First-principles data

Compound & Symmetry & Functional & Remark & Energy per atom referenced to the Ima2 structure [meV atom⁻¹] \\
\hline
α-quartz silicon dioxide & P3221, no. 154 & revPBE & doubtful: it includes the strain energy of another functional's geometry & -15.32 \\
barium indium oxide & Pmm2, no. 25 & PBE & - & 57.65 \\
germanium oxide & I41/amd, no. 141 & SevenNet-l3i5 (machine-learned potential) & - & 52.98 \\
orthorhombic zinc tin nitride & Pna21, no. 33 & LDA & - & -466.6 \\